Simulation summary

We ran SCAN+rVV10 on Na3ReH6 [Fm-3m, no. 225] and found that its ΔHf is -0.07 eV per atom.

We ran hybrid DFT (HSE06) on TiPt2CoGe2 [P-6m2, no. 187] (remark: doubtful: it includes the strain energy of another functional's geometry) and found that its ΔHf is -0.35 eV per atom.

We ran PET-OMat-S (machine-learned potential) on VCo3B2 [P6/mmm, no. 191] and found that its ΔHf is -0.24 eV per atom.

When CaMgSi2P4 [I-4, no. 82] is calculated with DFT (r2SCAN), the ΔHf is -0.61 eV per atom.

We ran SOGGA11 on In3GaAs3Sb [Amm2, no. 38] and found that its ΔHf is -0.12 eV per atom.

When Sn3SSe3Te2 [P3m1, no. 156] is calculated with rev-vdW-DF2, the ΔHf is -0.25 eV per atom.

When Sr2PdI [P21/m, no. 11] is calculated with hybrid DFT (HSE06) (remark: doubtful: it includes the strain energy of another functional's geometry), the ΔHf is -1.09 eV per atom.

When TiGa7 [Fm-3m] is calculated with DFT (PBEsol), the ΔHf is -0.13 eV per atom.

We ran revTPSS on La4O3 [I4/mmm, no. 139] (remark: doubtful: it includes the strain energy of another functional's geometry) and found that its ΔHf is -2.46 eV per atom.

We ran PET-OMat-S (machine-learned potential) on RbSbTe2 [R3m, no. 160] and found that its ΔHf is -0.52 eV per atom.

When Zr4N4BrClI2 [Aem2, no. 39] is calculated with PET-OMat-S+D3(BJ) (machine-learned potential), the ΔHf is -1.79 eV per atom.

When CsCuF4 [P4/mmm, no. 123] is calculated with SevenNet-0 (machine-learned potential), the ΔHf is -1.89 eV per atom.

We ran hybrid DFT (HSE06) on Co2Ag3Al3 [P4/mmm, no. 123] (remark: doubtful) and found that its ΔHf is -0.11 eV per atom.

When MgAg2GeTe4 [I-42m, no. 121] is calculated with DFT (PBEsol), the ΔHf is -0.21 eV per atom.

We ran DFT (PBEsol) on In3AlGa2As3Sb3 [P31m] and found that its ΔHf is -0.16 eV per atom.

When InGa2BSb4 [R3m, no. 160] is calculated with DFT (PBEsol), the ΔHf is 0.18 eV per atom.

We ran DFT (r2SCAN) on Sr3IrO6 [Fm-3m] and found that its ΔHf is -2.19 eV per atom.

We ran N12 on Y3SiN [Pm-3m, no. 221] and found that its ΔHf is -0.92 eV per atom.

When Sc2AgCu2 [I4/mmm, no. 139] is calculated with DFT (r2SCAN), the ΔHf is -0.24 eV per atom.

We ran RPA@PBEsol on TiPtAu [I4mm] (remark: doubtful: it includes the strain energy of another functional's geometry) and found that its ΔHf is -0.74 eV per atom.

We ran DFT-LDA on HfVSi [P-62m, no. 189] (remark: doubtful: it includes the strain energy of another functional's geometry) and found that its ΔHf is -0.64 eV per atom.

When Ga2TeS [R3m, no. 160] is calculated with r²SCAN+D3(BJ), the ΔHf is -0.54 eV per atom.

When Li3PSe4 [Pmn21, no. 31] is calculated with DFT (PBEsol), the ΔHf is -0.75 eV per atom.

When Ta2Ru4CoNi [P4/mmm, no. 123] is calculated with SevenNet-0 (machine-learned potential), the ΔHf is -0.18 eV per atom.

We ran TM on AgBiS [P1] (remark: doubtful: it includes the strain energy of another functional's geometry) and found that its ΔHf is -0.02 eV per atom.

We ran MS2 on Ag2VPO6 [C2/m] (remark: doubtful: it includes the strain energy of another functional's geometry) and found that its ΔHf is -1.69 eV per atom.

We ran MS2 on AlSbSe [P21/m, no. 11] (remark: doubtful: it includes the strain energy of another functional's geometry) and found that its ΔHf is -0.51 eV per atom.

When SnSi5 [P2/c, no. 13] is calculated with PET-OMat-S (machine-learned potential), the ΔHf is 0.08 eV per atom.

We ran BEEF-vdW on Nb5MnPt4 [P4/mmm] (remark: doubtful: it includes the strain energy of another functional's geometry) and found that its ΔHf is -0.46 eV per atom.

When CsOsBr6 [R-3m, no. 166] is calculated with DFT (r2SCAN), the ΔHf is -0.86 eV per atom.

We ran r²SCAN+rVV10 on V2Mn4GeSi [I4mm] (remark: doubtful: it includes the strain energy of another functional's geometry) and found that its ΔHf is -0.24 eV per atom.

When ZrTaGeSn [P3m1, no. 156] is calculated with AM05 (remark: doubtful: it includes the strain energy of another functional's geometry), the ΔHf is -0.24 eV per atom.